At the PET-OMAD-S+D3(BJ) (machine-learned potential) level, Cd4SeS3 (P-43m) shows a ΔH_mix relative to CdS (F-43m) and CdSe (F-43m) of 3.569 meV per atom. At the HSE06 hybrid DFT level, tetragonal ordered CdSe0.5S0.5 (P-4m2) shows a ΔH_mix relative to CdS (F-43m) and CdSe (F-43m) of 6.040 meV per atom.